{"formula": "the gas-phase reaction Hf(CH3O)3Cp + cyclo[NHSiH2NHSiH2] → Hf(cyclo[NSiH2NHSiH2])(CH3O)3 + CpH", "case": "second reactant: a molecular model of a silazane ring of two Si; surface modeled: silicon nitride", "xc": "transition-state theory with Eckart tunneling on PW6B95-D3(BJ)//ωB97X-D3(BJ)", "remark": "not checked against measurements; a structure keeps a stray imaginary mode", "log10 of the bimolecular rate constant in cm³/(molecule·s) at 100 °C (high-pressure limit)": -29.7, "log10 of the bimolecular rate constant in cm³/(molecule·s) at 200 °C (high-pressure limit)": -26.8, "log10 of the bimolecular rate constant in cm³/(molecule·s) at 300 °C (high-pressure limit)": -24.8, "log10 of the bimolecular rate constant in cm³/(molecule·s) at 400 °C (high-pressure limit)": -23.4}